Computed values

compound  symmetry  method  calculated minimum direct energy gap [eV]  calculated band gap including spin-orbit coupling [eV]
Al<sub>3</sub>O<sub>7</sub>Ta  P-1  hybrid DFT (HSE06)  5.27  5.19